[r²SCAN] cubic nickel monoaluminide (space group #221), O_Ni–O_Ni pair (both O atoms off-center), CsCl type structure, 108-site supercell, 2.36 Å apart, on lattice sites 2.86 Å apart, sharing 2 host neighbours, one O beside 4 Al, one O beside 4 Al and 1 Ni: relaxation volume difference ΔΩ_rel (pair minus sum of isolated defects) = -0.9 Å³, max. displacement of a matrix atom = 0.35 Å, lower of the 2 distinct O Bader charges = -1.77 e, higher of the 2 different partial charges on oxygen from Bader analysis = -1.69 e, shortest O-Al interatomic distance, lower of 2 distinct values = 1.87 Å, nearest-neighbor O–Al distance (larger of 2 distinct values) = 1.90 Å
[ωB97M-V//ωB97X-D3(BJ)] gas-phase dissociation AlMeBr⁺ → AlBr⁺ + CH3 (remark: not checked against measurements): 0 K dissociation energy = 3.70 eV
[HSE06 on r2SCAN geometries] a-InGaZnO4 at a low density of 5.53 g/cm³, O atom (bonded to 1 In, 1 Ga and 1 Zn; 3.28 Å from the defect) at an O vacancy holding two H (charge +2; as one H on metal and a hydroxyl; the missing O was bonded to 3 In and 1 Ga; nearest metals Ga at 1.9 Å, In at 2.3 Å, In at 2.4 Å, In at 2.6 Å and In at 3.5 Å) (remark: such values missed their lab check; a learned potential made the glass; includes a lasting rearrangement of the glass): C_Q(¹⁷O) = 4.28 MHz
[ωB97M-V/C-PCM//B3LYP-D4 with no outer waters] [Cu(H2O)4]⁺(aq) + C3H5NO2S²⁻(aq) ⇌ [Cu(C3H5NO2S)(H2O)]⁻(aq) + 3 H2O, ligand, in any protonation state: L-cysteinate (remark: the same calculation in ωB97M-V/SMD missed its lab check): log10 K_assoc at T = 25 °C = 21.8
[r2SCAN+rVV10] La+P co-substituted Hf0.5Zr0.5O2 with the tetragonal P42/nmc structure (cation-site fractions: 6.25% La, 6.25% P), stress-free, one quasi-random Hf14Zr14La2P2O64 cell (remark: the tetragonal cell is distorted, and is tetragonal only on average): cell volume normalised by the number of cation sites = 34.07 Å³
[ωB97M-V//ωB97X-D3(BJ)] gas-phase dissociation Ge(OH)(hfac)⁻ → Ge(hfac) + OH⁻, hfac: hexafluoroacetylacetonato (remark: not checked against measurements): 0 K dissociation energy = 4.27 eV
[rev-vdW-DF2] SiBrI3* → SiBrI2* + I* on the Si-terminated Mo3Si(110) surface (remark: not checked against measurements): ΔE_r (each adsorbed species calculated separately) = -0.56 eV
[PBE0-D3(BJ)] gaseous Hf(NHMe)4: dipole moment μ = 0.38 D, energy of the highest occupied molecular orbital = -6.10 eV, computed HOMO-LUMO separation = 5.79 eV, zero-point correction = 559.6 kJ mol⁻¹, S°(298 K) = 543 J/(mol K), harmonic vibrational frequency of the most intense IR band = 2991 cm^-1
[PBEsol on rescaled r2SCAN geometries] cubic tungsten (space group #229), freestanding 0.94-nm-diameter nanowire oriented along the [111] direction, 12 atoms per repeat, 300 K, current along the wire (remark: not checked against measurements): ballistic conductance G_b with E_F shifted by -0.2 eV = 9.23 G₀, ballistic conductance G_b with E_F shifted by -0.1 eV = 12.2 G₀, ballistic conductance G_b with E_F shifted by +0.1 eV = 11.2 G₀, ballistic conductance G_b with E_F shifted by +0.2 eV = 13.1 G₀
[rev-vdW-DF2//r2SCAN+rVV10] wurtzite CoO(0001) with 5.7 bridging OH per nm² (a model of cobalt's native oxide), reaction O-H* + Ru(EtCp)2 → O-Ru(EtCp)* + EtCpH (Ru(EtCp)2 = bis(ethylcyclopentadienyl)ruthenium) at a full inhibitor layer of butanethiol (bound by BuSH + OH* → C4H9S* + H2O; 5.7 per nm²), less one molecule per cell,, 1.40 nm² cell (remark: not checked against measurements; a structure isn't fully relaxed; from a constrained structure, not a true saddle; this method nearly closes the oxide's gap): transition-state energy relative to the separated reactants = 5.39 eV, E_TS − E_IS, with the adsorbed state as initial state (IS) = 5.92 eV, inhibitor-induced shift in transition-state energy (inhibited minus uninhibited surface, each at its best site) = 4.35 eV
[PBEsol] Si on an interfacial Ti site (coherent interface, C54 TiSi2(001) / O-terminated α-quartz SiO2(0001)), one antisite atom per 0.59 nm², matched at 1:1 surface cells, rotated by 0.1°, SiO2 strained by -2.9% and -3.4%, with a the shortest axis and c the longest (remark: the same calculation in r2SCAN missed its lab check; an idealized interface, with no sites tried inside the SiO2; the conductor would break within itself first; the fracture surfaces are metastable; the bare oxygen-rich face may have a lower form): Rice–Wang ΔW_sep per antisite atom, antisite on the TiSi2 fracture surface (negative = embrittling) = -1.68 eV
[r2SCAN-D4/SMD//B3LYP-D4] aqueous-phase reaction of OH⁻ with SiH(SiH3)F-SiH3 (Si cluster model) that breaks the Si-Si bond, 3 further explicit waters, etchant at 1 mol/L, associative path (remark: this method missed its lab check; in ωB97M-V/SMD it lies below a neighboring minimum, so is no barrier from that side): relative Gibbs free energy of TS1 (Si-O bond forming and 2 H transfers, 25 °C, separated reactants set to zero) = 26.3 kJ mol⁻¹, relative Gibbs energy of the third transition state (hydrogen transfer, 25 °C, separated reactants = 0) = -11.9 kJ mol⁻¹
[r2SCAN ΔSCF] beta-silicon nitride, N-on-Si antisite defect, charge -3, atom: Si with 5 N at 1.70 to 1.89 Å, 1.9 Å from the defect (remark: such values missed their lab check; the frozen core may make Si's shifts 10 to 20% too large): Si 2p BE shift vs. pristine crystal = -2.08 eV, initial-state Si 2p binding-energy shift with respect to the pristine crystal = -1.95 eV, ΔE_B(Si 2p) due to final-state effects (vs. the pristine host) = -0.13 eV
[optB88-vdW//rev-vdW-DF2] the reaction SiCH3* → CH3* + Si* on Mo(110) (remark: not checked against measurements): ΔE_r (each adsorbed species calculated separately) = 0.03 eV
[r2SCAN+rVV10] cubic MgO (110) slab model (rock salt, Fm-3m, 10 cation layers, no substrate), at +2% biaxial strain, bare (remark: not checked against measurements): γ_surf (mean of both faces, relative to the equally strained crystal) = 2.63 J/m2, energy relative to the bulk rock salt (Fm-3m) phase without strain = 442 meV per cation, energy of the equally strained crystal that it was cut from relative to the bulk rock salt (Fm-3m) phase without strain = 18.4 meV per cation, magnitude of the vacuum potential step across the slab = 0.00 eV
[HSE06 on r2SCAN+rVV10 geometries] paired Si_Hf and V_O at the 180° DW on (010) in o-Hf0.5Zr0.5O2 (Pca2_1), with the tetragonal pattern reversed and the polar layers in register, which is locally Pbca, cations ordered in planes that alternate along c, charge 0, defect at (0, 0, 0) and (0.25, -0.25, 0.25) of the non-polar parent's cell, 3-fold O site, one defect per 53 Å² of wall (remark: not checked against measurements; the defect partly reverses its neighbours): binding energy between defect and domain wall, E_b > 0 for attraction = -0.027 eV, absolute domain-to-domain energy difference of the defect = 0.000 eV
[CCSD(T)//ωB97X-D3(BJ)] reaction MoH2Cl3(g) + e⁻ → MoHCl3⁺(g) + H⁻(g) + e⁻ (remark: not checked against measurements): thermochemical onset at 0 K = 10.08 eV
[HSE06 ΔSCF on r2SCAN geometries] a-InGaO (In:Ga = 2:1), O atom (of a hydroxyl; neighbours In at 2.20 Å (which has 5 O), In at 2.23 Å (6 O), In at 2.25 Å (6 O); H at 1.012 Å; 1.01 Å from the defect) at an O vacancy holding two H (charge +2; as one H on metal and a hydroxyl; the missing O was bonded to 4 In; nearest metals In at 2.1 Å, In at 2.2 Å, In at 2.3 Å, In at 2.6 Å and In at 3.6 Å) (remark: a learned potential made the glass; without the cell's charged background, about 0.2 eV higher per unit of positive charge): O 1s chemical shift in binding energy, referenced to the average of all O sites in the defect-free film = 1.40 eV
[PBEsol] α-cristobalite SiO2(101) with 4.9 Si-CH3 per nm², band of the symmetric C-H stretch of CH3 bonded to Si (8 modes per cell), 1.6 nm² cell: avg. bond length (stretching bonds) = 1.103 Å
[r2SCAN+rVV10] silicon-doped Hf0.5Zr0.5O2, antipolar orthorhombic phase (Pbca), dopant concentration 6.25% of cation sites, stress-free, one quasi-random Hf15Zr15Si2O64 cell (remark: not checked against measurements): shortest edge length of the pseudo-cubic unit cell = 4.995 Å, intermediate edge length of the pseudocubic cell = 5.062 Å, long-axis lattice parameter of the pseudocubic cell = 5.198 Å
[ωB97M-V//ωB97X-D3(BJ)] the gas-phase dissociation PtCl4⁻ → PtCl3 + Cl⁻ (remark: not checked against measurements): 0 K dissociation energy = 3.42 eV
[r2SCAN+rVV10] Cr-substituted wurtzite AlN (16.7% cation-site substitution), stress-free, one quasi-random Al40Cr8N48 cell, lowest unconstrained path found for polarization reversal in 48 formula units (remark: not checked against measurements; an electronic state is unsure): barrier height for polarization switching = 79.7 meV per formula unit
[HSE06] O vacancy in the vicinity of the a-InGaZnO4/a-SiO2 interface, 4.1 Å into the amorphous SiO2 from interface 1, at a site bonded to 2 Si (remark: one site in one model; not converged with the cell's size; this method missed its lab check): defect effective U parameter centered on charge state +1 = -0.64 eV
[PBEsol] C (space group Fd-3m), B migration by the interstitial mechanism, path: the lowest for long-range travel, charge +1 (remark: a rival form or path lies close; the same calculation in r2SCAN missed its lab check): lowest eigenvalue of the saddle-point elastic dipole tensor relative to the orientation-averaged ground state (positive for lattice expansion) = -18.4 eV, intermediate principal value of the saddle-point elastic dipole tensor relative to the orientation-averaged ground state (positive = expansive) = -16.5 eV, largest eigenvalue of ΔP_ij = P_ij(saddle) − ⟨P_ij(ground state)⟩ averaged over orientations (positive for lattice expansion) = 21.9 eV